Computed values

diamond-cubic Ge (Fd-3m), vacancy of Ge next to interstitial H, net spin 0 μB at charge -1 and 1 μB at charge -2
functional: DD-r2SCAN
remark: the spin is unsure; depends on the cell's size
(-2/-1) level relative to the valence band maximum: 0.36 eV
(-2/-1) level's depth below the conduction band minimum: 0.34 eV

ZnInGaO4 (R3m), Au on Ga's site
functional: HSE06
remark: this charge state isn't settled
nearest-neighbor Au-O distance (charge state 0): 1.97 angstrom
magnitude of the Au displacement from its lattice site for defect charge 0: 0.05 angstrom
nearest-neighbor Au-O distance (charge state -1): 2.07 angstrom
magnitude of the Au displacement from its lattice site for defect charge -1: 0.09 angstrom

Pbcn ZrO2 (110) slab in vacuum (4 cation layers), reference cell for hkl: 5.0 × 5.6 × 5.2 Å, adsorbate loading per face: 2 H2O per 39 Å²
functional: r2SCAN+rVV10
remark: not checked against measurements; the Pbcn crystal isn't quite a minimum; it may have no barrier to the lower form; only metastable
total energy referenced to the bulk monoclinic (P21/c) crystal and isolated H2O molecules at T = 0 K: 157.8 meV per cation
energy relative to the most stable structure found for this film: 29 meV per cation

amorphous Al2O3 with 7.2 OH per nm², bis(ethylbenzene)molybdenum adsorbed on a full inhibitor layer of ethanol (bound by EtOH + OH* → C2H5O* + H2O; 5.4 per nm²), less one molecule per cell,, 1.11 nm² cell, gas at 10 Pa
functional: transition-state theory on r2SCAN+rVV10
remark: not checked against measurements; crowded by its periodic images; one patch of a glass that a learned potential made; the slab has a lower form; with estimated vibrations
lg θeq for molecular adsorption at 250 °C, with no reactions considered: -6.2

diamond cubic Si, nearest-neighbor H_{i}–Zn_{Si} pair, charge 0, spin 1/2, about C1 symmetry, nucleus: H with 1 Si at 1.48 Å and 1 Zn at 1.75 Å, part of the defect, 3.23 Å from the atom with the most spin
functional: HSE06
remark: probably depends on the cell's size
¹H A-tensor principal component of least magnitude: -0.59 MHz
¹H A-tensor principal component of second-largest magnitude: 1.02 MHz
strongest principal component of the ¹H hyperfine interaction: -3.21 MHz

bare TiSi2 (C54) (001), reaction Hf(OtBu)4 → Hf(OtBu)3* + OtBu* (Hf(OtBu)4 = tetrakis(tert-butoxo)hafnium), in-plane cell area 1.57 nm²
functional: RPBE//r2SCAN+rVV10
remark: not checked against measurements; the slab has a lower form
energy change from isolated reactants to adsorbed products, surface annealed: 0.08 eV

shorted FeCAP made of (001)-oriented Pca21 HfO2 and Nb(110) electrodes, t = 8 cation planes, Nb (bcc) strained to film, abrupt, single-domain, P relative to Fm-3m fluorite
functional: r2SCAN+rVV10
remark: not checked against measurements
polarisation along the film normal at mid-thickness as a proportion of its bulk value: 106 %

RhCl(CO)2* + B* -> Rh(CO)2* + BCl* on Rh (211)
functional: rev-vdW-DF2
remark: this method puts whole depositions too far uphill
reaction energy with each species adsorbed separately: 0.04 eV

m-HfO2, nearest-neighbor V_{O}–F_{O} pair, charge +1, on the O site with 4 Hf at 2.14 to 2.25 Å and the O site with 3 Hf at 2.04 to 2.14 Å, atom: O with 4 Hf at 2.12 to 2.29 Å, 2.5 Å from the defect
functional: r2SCAN
ground-state partial charge on oxygen from Bader analysis: -1.36 e
defect-induced change in the Bader charge on oxygen: -0.01 e

adsorbed CCN on Si-terminated NiSi2(111)
functional: rev-vdW-DF2
remark: this method missed its lab check
ΔE_form with CH4, NH3 and H2 gases as the energy reference: 4.60 eV

HfZrO4 (Pc), La on Hf's site, polar orthorhombic phase, Hf and Zr in alternate (001) planes, charge 0, spin 1/2, about C1 symmetry, nucleus: Zr with 7 O at 2.05 to 2.23 Å, 3.18 Å from the atom with the most spin
functional: HSE06
remark: a lower, rearranged state exists; the defect's images may have set the spin's place
quadrupolar coupling constant of ⁹¹Zr: 18.2 MHz
EFG asymmetry parameter η: 0.60
Voronoi spin population of the atom: -0.006 electrons
site-projected net spin of s character (PAW sphere): -0.001 electrons
Nd↑ − Nd↓ in the atom's PAW sphere: -0.005 electrons

the gas-phase dissociative electron attachment e⁻ + AlMe2I → AlMeI⁻ + CH3
functional: PBE0-D3(BJ)//ωB97X-D3(BJ)
remark: not checked against measurements
thermodynamic threshold energy at 0 K: 1.66 eV

pseudomorphic Al overlayer on W(110), 1-ML overlayer
functional: r2SCAN+rVV10
surface work function: 4.60 eV
minimum interatomic distance between the first monolayer and substrate W: 2.75 angstrom
top-layer spin magnetic moment per atom (Hirshfeld, absolute value): 0.00 μ_B

Pca2₁ Hf0.5Zr0.5O2 with 6.25% Zn on cation sites, compensated by vacancies on 3.12% of O sites, σ = 0, single SQS configuration, Hf15Zr15Zn2O62
functional: r2SCAN+rVV10
mean Bader charge on Zn atoms: 1.37 e
mean Bader charge on Hf atoms: 2.72 e
mean Bader charge on Zr atoms: 2.69 e
mean Bader charge on O atoms: -1.35 e

hexagonal NiPdAs (P-62m, no. 189), structure optimized with r2SCAN
functional: HSE06
specific Sharvin conductance, (0001) plane: 0.577 ×10¹⁵ S/m²
specific Sharvin conductance, (10-10) plane: 0.496 ×10¹⁵ S/m²
specific Sharvin conductance, (11-20) plane: 0.510 ×10¹⁵ S/m²
specific Sharvin conductance, (10-11) plane: 0.555 ×10¹⁵ S/m²

hcp Ru(11-22) with a flat, clean surface, primitive surface unit cell
functional: LAK + Boltzmann transport
remark: the same calculation in r2SCAN missed its lab check
1 - p (0 for a specular surface): 0.765
direction-averaged (ρ − ρ_bulk)·d per surface of a thick film: 7.46 μΩ cm nm
thickness-normalized surface resistivity contribution, Δρ·t per surface, thick film, [1-100] current direction: 8.12 μΩ cm nm
thickness-normalized surface resistivity contribution, Δρ·t per surface, thick film, [11-2-3] current direction: 6.80 μΩ cm nm
surface diffuseness 1 − p of the unrelaxed structure (0 = fully specular): 0.760
(ρ − ρ_bulk)·d per surface of a thick film in the fully diffuse limit: 9.76 μΩ cm nm

Ru_Mo in a-Mo2C, site average
functional: RPBE on r2SCAN geometries
remark: not checked against measurements; a learned potential made the glass; some hops differ from the host atom's; sites were chosen for an easy hop of the host's atom
E_bind to an adjacent Mo vacancy (> 0 for attraction): 0.14 eV
difference in vacancy-mediated diffusion activation energy from Mo self-diffusion, taken as barrier difference less vacancy binding energy: -0.14 eV

a-In–Ga–Zn–O with cation ratio In:Ga:Zn = 4:1:1, O atom (bonded to 3 In and 1 Ga; 3.58 Å from the defect) at an O vacancy (charge 0; the missing O was bonded to 4 In; nearest metals In at 1.6 Å, In at 2.0 Å, In at 2.2 Å, In at 2.6 Å and Ga at 3.7 Å)
functional: HSE06 on r2SCAN geometries
remark: such values missed their lab check; a learned potential made the glass; it may ionize in a larger cell
¹⁷O quadrupolar coupling constant C_Q: 2.89 MHz

uncovered W(110) surface, reaction Ru(dmbd)(CO)3 → Ru(dmbd)(CO)2* + CO* (dissociative adsorption; dmbd = 2,3-dimethylbutadiene), in-plane supercell area 1.13 nm²
functional: rev-vdW-DF2//r2SCAN+rVV10
remark: not checked against measurements
reactant adsorption energy (negative if bound): -4.95 eV
E(product) − E(separated reactants): -4.61 eV

CH3 on the (111) surface of iridium precovered with 5.8 iodine atoms per nm², slab cell with a surface area of 1.03 nm²
functional: rev-vdW-DF2
d(C_ads–Ir_surf), shortest: 2.12 angstrom
internal C-H bond length of the adsorbate: 1.10 angstrom

gas-phase reaction InH2(NEt2) → InH2 + NEt2
functional: ωB97M-V//PBE0-D3(BJ)
remark: not checked against measurements
bond dissociation energy at 298 K (as an enthalpy): 261.3 kJ/mol
reaction Gibbs energy, ΔrG, at T = 298 K and p = 1 bar: 211 kJ/mol
reaction Gibbs energy, ΔrG, at T = 500 K and p = 1 bar: 178 kJ/mol
reaction Gibbs energy, ΔrG, at T = 700 K and p = 1 bar: 145 kJ/mol

aqueous Si-C hydrolysis of low-k OSG (cluster model SiF3-CH3), +4 explicit H2O, pure H2O, associative
functional: ωB97M-V/C-PCM//B3LYP-D4
remark: this method missed its lab check
ΔG‡(25 °C, largest rise from reactants or any earlier minimum): 159.7 kJ/mol
log₁₀(k_TST/s⁻¹) per bond (pure H₂O, 25 °C): -15.2

the gas-phase ligand exchange BCl3 + AlI3 → BCl2I + AlClI2
functional: PW6B95-D3(BJ)//ωB97X-D3(BJ)
remark: not checked against measurements
enthalpy of the singlet transition state for step 1 of 2 relative to the separated reactants at 298 K: -17.3 kJ/mol

gaseous HfCl4(NHMe2)
functional: PBE0-D3(BJ)
dipole moment μ: 5.91 D
HOMO energy level: -8.70 eV
calculated ΔE_HOMO-LUMO: 7.03 eV
zero-point energy (ZPE): 265.1 kJ/mol
molar entropy under standard conditions of pressure, 298 K: 479 J/(mol K)
harmonic wavenumber of the strongest infrared band: 366 cm^-1